initially bare TiN(100), then modified (N replaced by 3 F: 2.8 per nm²), recoil ejection of F from the surface, kick along the outward normal to the F atom, which has 4 F-Ti bonds to the surface and lies 2.13 Å below the highest atom, 0.71 nm² cell at 0 K by r²SCAN molecular dynamics (remark: not checked against measurements; the fragment may still share charge with the slab where its flight was stopped) => estimated outward kinetic energy E$_{k}$ retained by the fluorine atom after ejection by a recoil of 7.93 eV 0.40 eV